Calculated properties

Compound  Symmetry  System  Method  Remark  Result
Nb2CN  Pmm2, no. 25  neutral V_{Nb} (next to 2 C and 4 N), supercell of 32 atoms  GGA-PBE  -  mean outward relaxation of the nearest neighbours around the defect 0.156 Å; maximum host-atom displacement 0.169 Å
HfZrC2  R-3m  neutral Hf vacancy, 32-atom cell  GGA-PBEsol  -  mean outward relaxation of the nearest neighbours around the defect 0.089 Å; maximum host-atom displacement 0.091 Å
B6P5N  Cm, no. 8  neutral V_{B} (site 2 of 4), supercell of 36 atoms  r²SCAN  doubtful: the result may have an error that comes from the set-up or the analysis  mean outward relaxation of the nearest neighbours around the defect 0.337 Å
In3Ni2  P-3m1, no. 164  neutral V_{In} (6-fold site), supercell of 30 atoms  GGA-PBE  -  mean outward relaxation of the nearest neighbours around the defect 0.074 Å; maximum host-atom displacement 0.238 Å